Simulation summary

* zinc-blende CdS (F-43m), +1% biaxial strain in the (001) plane: PBE0 computed E$_g$ 2.42 eV; vs lab value: unstrained CdS (zincblende, F-43m): band gap = 2.4 eV (300 K, direct)
* GeBi3SbTe7 (P3m1), at 2 GPa: rev-vdW-DF2 computed E$_g$ 0.27 eV